| formula | symmetry | case | theory | net μ_spin per cell [μB] | maximum atom-resolved spin moment [μB] |
|---|---|---|---|---|---|
| beta-Ga2O3 | No. 12 | Ni on the Ga site (6-fold site), 8.33% Ni doping | DFT (PBEsol) | 1 | 0.731 |